An O atom (bonded to 2 In and 1 Ga; 2.63 Å from the defect) at an O vacancy holding one H (charge +1; as H on metal; the missing O was bonded to 4 In; nearest metals In at 2.0 Å, In at 2.3 Å, In at 2.4 Å, In at 2.5 Å and In at 3.3 Å) in amorphous In-Ga-O with In:Ga = 2:1 was studied in LAK on r2SCAN geometries (remark: such values missed their lab check; a learned potential made the glass; includes a lasting rearrangement of the glass), where its C_Q (e²qQ/h) of ¹⁷O equals 4.15 MHz.

An O atom (bonded to 2 In and 1 Ga; 2.95 Å from the defect) at interstitial H (charge -1; as H on metal; nearest metals Zn at 1.8 Å, In at 1.8 Å, Zn at 3.2 Å, Ga at 3.4 Å and Ga at 3.7 Å) in amorphous indium gallium zinc oxide with an atomic ratio of In:Ga:Zn = 4:1:1 was studied in HSE06 on r2SCAN geometries (remark: such values missed their lab check; a learned potential made the glass; usually not the lowest form at this charge; includes a lasting rearrangement of the glass; the sign means little, as η is near 1), where its C_Q (e²qQ/h) of ¹⁷O equals 3.50 MHz.

An O atom (bonded to 3 Ga at 1.88 to 1.94 Å) in amorphous indium gallium zinc oxide with an atomic ratio of In:Ga:Zn = 1:4:1 (quenched sample no. 6, free of defects) was studied in r2SCAN (remark: such values missed their lab check; a learned potential made the glass), where its C_Q (e²qQ/h) of ¹⁷O equals 4.70 MHz and its EFG asymmetry parameter η equals 0.23.

Within LAK on r2SCAN geometries, an O atom (of a hydroxyl; neighbours In at 2.21 Å (which has 5 O), In at 2.22 Å (4 O); H at 0.987 Å; 0.99 Å from the defect) at interstitial H (charge -1; as a hydroxyl; nearest metals In at 2.5 Å, In at 2.6 Å, In at 2.8 Å, In at 3.0 Å and In at 3.3 Å) in amorphous In-Ga-O with In:Ga = 3:1 (remark: such values missed their lab check; a learned potential made the glass; it may ionize in a larger cell; metals trap two of the electrons, and in HSE06 such forms are almost never as stable as charge +1) is found to have a C_Q (e²qQ/h) of ¹⁷O of -4.83 MHz and an EFG asymmetry parameter η of 0.64.

Within HSE06 on r2SCAN geometries, an O atom (bonded to 1 In and 2 Ga; 3.18 Å from the defect) at an O vacancy with one H 3.3 Å away (charge -1; as H on metal; the missing O was bonded to 1 In and 2 Ga; the metals nearest to the vacant site are In at 1.5 Å, Ga at 1.7 Å, Ga at 2.7 Å, Ga at 3.5 Å and In at 3.7 Å) in amorphous In-Ga oxide (In:Ga = 1:1) (remark: such values missed their lab check; a learned potential made the glass; metals trap two of the electrons, and in HSE06 such forms are almost never as stable as charge +1) is found to have a C_Q (e²qQ/h) of ¹⁷O of 4.52 MHz.

An O atom (bonded to 2 In, 1 Ga and 1 Zn; to 1 In, 2 Ga and 1 Zn without the defect; 1.47 Å from the defect) at an O vacancy (charge +2; the missing O was bonded to 2 In, 1 Ga and 1 Zn; nearest metals In at 1.9 Å, Ga at 2.0 Å, In at 2.6 Å, In at 2.9 Å and Zn at 3.2 Å) in amorphous In-Ga-Zn oxide (In:Ga:Zn = 3:1:2) was studied in HSE06 on r2SCAN geometries (remark: such values missed their lab check; a learned potential made the glass; includes a lasting rearrangement of the glass), where its C_Q (e²qQ/h) of ¹⁷O equals 1.76 MHz.

Within r2SCAN, an O atom (bonded to 1 In and 2 Ga at 1.87 to 2.05 Å) in amorphous In-Ga-O with In:Ga = 1:2 (quenched sample no. 7, free of defects) (remark: such values missed their lab check; a learned potential made the glass) is found to have a C_Q (e²qQ/h) of ¹⁷O of 4.78 MHz and an EFG asymmetry parameter η of 0.55.

An O atom (bonded to 4 In; 3.03 Å from the defect) at interstitial H (charge +1; as a hydroxyl; nearest metals Ga at 2.3 Å, In at 2.5 Å, Ga at 2.8 Å, In at 2.9 Å and Zn at 3.0 Å) in amorphous In-Ga-Zn oxide (In:Ga:Zn = 5:1:3) was studied in HSE06 on r2SCAN geometries (remark: such values missed their lab check; a learned potential made the glass; includes a lasting rearrangement of the glass; the sign means little, as η is near 1), where its C_Q (e²qQ/h) of ¹⁷O equals -1.54 MHz.

An O atom (bonded to 1 Ga and 3 Zn at 1.84 to 2.05 Å) in amorphous Ga-Zn-O with Ga:Zn = 1:2 (quenched sample no. 4, free of defects) was studied in r2SCAN (remark: such values missed their lab check; a learned potential made the glass), where its C_Q (e²qQ/h) of ¹⁷O equals -2.11 MHz and its EFG asymmetry parameter η equals 0.83.

An O atom (bonded to 2 Ga and 2 Zn; 2.49 Å from the defect) at interstitial H (charge -1; as H on metal; nearest metals Ga at 1.7 Å, Zn at 1.8 Å, Ga at 2.2 Å, Zn at 3.0 Å and Ga at 3.1 Å) in amorphous Ga-Zn-O with Ga:Zn = 2:1 was studied in r2SCAN (remark: such values missed their lab check; a learned potential made the glass; usually not the lowest form at this charge), where its C_Q (e²qQ/h) of ¹⁷O equals 1.69 MHz and its EFG asymmetry parameter η equals 0.72.

An O atom (bonded to 4 Zn; 3.96 Å from the defect) at an O vacancy (charge +2; the missing O was bonded to 4 Zn; nearest metals Zn at 1.8 Å, Zn at 2.1 Å, Zn at 2.4 Å, Zn at 2.5 Å and Ga at 3.0 Å) in amorphous Ga-Zn oxide (Ga:Zn = 1:1) was studied in HSE06 on r2SCAN geometries (remark: such values missed their lab check; a learned potential made the glass), where its C_Q (e²qQ/h) of ¹⁷O equals 3.22 MHz.

Within HSE06 on r2SCAN geometries, an O atom (bonded to 3 Ga at 1.84 to 2.04 Å) (the higher in coupling of 2 such) in amorphous Ga$_2$O$_3$ (quenched sample no. 7, free of defects) (remark: such values missed their lab check; a learned potential made the glass) is found to have a C_Q (e²qQ/h) of ¹⁷O of 7.01 MHz.